Simulation summary

## B3La3N (R3m)
r2SCAN meta-GGA results
largest atom-resolved magnetic moment: 0.12 μ_B
magnetization: 0.09 T
absolute value of the spin polarization at EF: 35 %

## Cu2O5Re (C2/m)
r2SCAN meta-GGA results
mean atomic volume: 13.6 Å³ per atom

## I5SnY (C2/m), (021)-oriented surface
r2SCAN meta-GGA results
surface formation energy: 0.06 J m⁻²

## AlB3SnTi3 (P-6m2)
DFT (PBEsol) results
bulk modulus: 149 GPa

## C8Ta4Y4Zr3 (C2/m)
r2SCAN meta-GGA results
magnetic moment: 0.00 Bohr magnetons per atom

## AgAuLiO4Ta (P2/c)
HSE06 hybrid DFT results
heat of formation: -1.75 eV per atom

## B26Be2HfMg3 (P-1)
r2SCAN meta-GGA results
magnetic moment: 0.00 Bohr magnetons per atom

## Ge4Lu7O20Tl (P1)
HSE06 hybrid DFT results
calculated E_gap: 3.93 eV

## Nb6O (C2/m), (13-1)-oriented surface
r2SCAN meta-GGA results
electron work function: 4.42 eV

## pseudowollastonite-type barium metagermanate
HSE06 hybrid DFT results
mean atomic volume: 18.3 Å³ per atom

## brunogeierite (iron(II) orthogermanate), u: Fe 4
r2SCAN+U with 4 eV on Fe results
O₂ evolution overvoltage: 0.54 V
reaction free energy of the OH* → O* step: 1.77 eV
OH adsorption free energy: 0.61 eV

## Ba9K4Na14O18 (P4mm)
r2SCAN+rVV10 results
bulk modulus: 60 GPa

## Rb2SiTe4Zn (I-42m)
r2SCAN meta-GGA results
magnetic moment: 0.00 Bohr magnetons per atom

## Ba2Cr2Ge3O18Sr4W (P-3m1)
r2SCAN meta-GGA results
heat of formation: -2.62 eV per atom

## AgCaIO6Sr (P2_1), (010)-oriented surface
r2SCAN meta-GGA results
surface formation energy: 0.86 J m⁻²

## CsLi3Ni10O18Te2 (C2/m)
r2SCAN+U results
mean atomic volume: 11.6 Å³ per atom

## Ca3CdO4 (Cmmm)
r2SCAN+rVV10 results
heat of formation: -2.80 eV per atom

## BCo16P8Si7 (P1)
r2SCAN meta-GGA results
heat of formation: -0.47 eV per atom

## Nb3S3Se (Cm)
r2SCAN+rVV10 results
bulk modulus: 111 GPa

## CoPt2 (P63mc)
r2SCAN meta-GGA results
shear modulus: 84 GPa
Young's modulus (Y): 226 GPa

## N9Ti7 (P4/mmm)
r2SCAN meta-GGA results
weighted surface energy γ̄ (Wulff shape): 0.88 J m⁻²
relative area of the most exposed facet family in the Wulff construction: 54 %
ECS flatness: 2.44
elongation of the Wulff polyhedron: 1
sphericity of the equilibrium crystal shape: 0.75
formation energy ΔEf for a 5 nm crystallite: -1.563 eV per atom

## Ca2MgTe3 (Cmc2_1)
r2SCAN+rVV10 results
magnetic moment: 0.00 Bohr magnetons per atom

## CsTi18Mo3C18O6 (P-62m)
r2SCAN meta-GGA results
heat of formation: -1.35 eV per atom

## F5KMg12O10 (P4/mmm), (100)-oriented surface
r2SCAN meta-GGA results
remark: may be polar
surface formation energy: 0.99 J m⁻²

## Pt4In (Cmmm)
r2SCAN meta-GGA results
ρ: 18.59 g/cm^3
energy above the convex hull of competing phases: -2 meV atom⁻¹
atomisation energy per atom: 5.37 eV per atom
total density of states (TDOS) at EF: 0.75 per eV per atom

## Nd8Ni4O17 (I4_1/amd)
r2SCAN+U results
remark: 4f levels left out
calculated E_gap: 0.00 eV

## Ni2Pd6CuAu3Al6 (Cm), (001) surface
PET-MAD, on structures that it relaxed and DFT didn't results
remark: on the first side of (001), C next to Cu, H to Au and Cu
dissociative adsorption barrier of gas-phase CH4 (MLIP, on MLIP-relaxed structures): 1.13 eV
MLIP activation barrier Ea for dissociation of adsorbed CH4 at MLIP-optimized geometries: 1.31 eV
transition-state energy for CH4 dissociation (MLIP energies and geometries): 1.13 eV
CH4 dissociation final-state energy EFS (adjacent fragments, ML potential energies and geometries): 1.05 eV

## Li4Ag11Al (I4/mmm), (001) surface
r2SCAN meta-GGA results
surface formation energy: 0.92 J m⁻²

## HfOs2Ta (Fm-3m), (211)-oriented surface
r2SCAN+rVV10 results
electron work function: 4.12 eV

## CN3Th4 (R-3m)
r2SCAN meta-GGA results
calculated E_gap: 0.00 eV

## BiKNa11Nb3O16 (P1)
r2SCAN meta-GGA results
magnetic moment: 0.00 Bohr magnetons per atom

## Ni5O15Sb4 (P3c1)
HSE06 hybrid DFT results
calculated E_gap: 2.15 eV